Computed values

Compound & Space group & Case & Functional & Remark & Indium-115 isotropic HFC constant [MHz] & ¹¹⁵In dipolar hyperfine coupling T (A∥ = A_iso + 2T) [MHz] \\
\hline
bixbyite In2O3 & Ia-3 & Ge on In's site next to N on O's site, charge +1, spin 1/2, on the In site with 6 O at a mean 2.18 Å, about C1 symmetry, nucleus: In with 5 O at 2.13 to 2.32 Å and 1 N at 2.25 Å, 2.25 Å from the atom with the most spin & DD-PBE0 on HSE06 geometries & this charge is never the stable one; the isotropic part lacks core polarization & -145 & -3.35 \\
InGaZnO₄ (IGZO) & P2/m, monoclinic & Li substitutional on Zn next to a N substitutional on O (Li(Zn)–N(O)), Ga and Zn ordered in rows, charge +1, spin 1/2, on the O site with 2 Ga and 2 Zn at a mean 2.03 Å, about C1 symmetry, nucleus: In with 6 O at 2.09 to 2.28 Å, 3.02 Å from the atom with the most spin & PBEsol on HSE06 geometries & this charge is never the stable one; the isotropic part lacks core polarization & -34.5 & 0.91 \\